Calculations on monolayer PtSe$_{2}$ supported by a polar CuGaP$_{2}$Se$_{6}$ monolayer (√3×√3 on 1×1 cells, rotated by 30°, the polar layer strained to fit, the polar layer's dipole away from PtSe2, which lies on its side without the Cu) with r2SCAN+rVV10 (remark: not checked against measurements) yield an interlayer binding energy of 17.24 meV/Å², an interlayer spacing between the facing atomic planes of 3.150 Å, an electrostatic potential step (vacuum above minus below) of -0.517 V and an electron transfer from the polar layer to PtSe2 of 5.29 ×10¹² cm⁻².
With r2SCAN+rVV10, we obtain for 6-layer WSe$_{2}$ with stacking order AbA-CaC-AbA-BcB-CaC-AbA (sites lettered from the bottom, anions in capitals) (remark: not checked against measurements) an interlayer binding energy (per interface) of 21.92 meV/Å².
Calculations on monolayer GaSe-type AlS on a polar monolayer of CuInP2S6 (√3×√3 on 1×1 cells, rotated by 30°, the polar layer strained to fit, the polar layer's dipole towards GaSe-type AlS, which lies on its side with the Cu) with rev-vdW-DF2 (remark: not checked against measurements; this method probably binds layers somewhat too strongly) yield an interlayer binding energy of 17.85 meV/Å².
Calculations on a MoS$_{2}$ multilayer of 5 layers stacked as AbA BcB CbC BcB CbC (sites lettered from the bottom, anions in capitals) with rev-vdW-DF2 (remark: not checked against measurements; this method probably binds layers somewhat too strongly) yield an interlayer binding energy (per interface) of 22.74 meV/Å².